First-principles data

Formula; Symmetry; Method; Volume [Å³ per atom]
NiPt₃Ge₂Si₂; Pm, no. 6; r2SCAN; 15.1